Calculated properties

Q: What does r²SCAN give for a neutral vacancy on the Ni sublattice in Ga3Ni4Si in Im-3m, #229 (Ni-rich)?
A: The E_f is 0.31 eV.

Q: What does r2SCANh give for SnMg15Se8S8 in Fmm2, #42?
A: The V/N is 24.9 Å^3/atom.

Q: What does r²SCAN give for Au2Nb3 in I4/mmm, #139?
A: The crystallographic density Dx is 12.63 g/cc, the decomposition energy ΔEd (compound minus competing phases) is -33 meV/atom, the cohesive energy is 5.42 eV atom⁻¹ and the D(EF) is 0.68 per eV per atom.

Task: estimate the r²SCAN result for the (100) facet of BiNi16Mn15 in Fm-3m, #225.
Answer: surface energy σ 1.85 J m-2

Task: estimate the r²SCAN result for Ir3Ru2 in C2/c, #15.
Answer: crystallographic density Dx 18.58 g/cc, decomposition energy ΔEd (compound minus competing phases) 15 meV/atom, cohesive energy 6.80 eV atom⁻¹ and D(EF) 0.92 per eV per atom

Task: estimate the r²SCAN result for BeCo2Si in P4/mmm, #123.
Answer: G 128 GPa and elastic modulus (E) 325 GPa

Q: What does r²SCAN give for He at an interstitial site in Th2C2S in C2/c, #15?
A: The He binding energy (one added atom) is -1.47 eV, the effective volume of one added helium atom is 6.4 Å³ and the change in total magnetic moment of the cell on adding one He atom is 0.00 μ_B.

Task: estimate the r2SCAN+rVV10 result for the (112) surface of KGa3Ge in I4mm.
Answer: surface energy σ 0.71 J m-2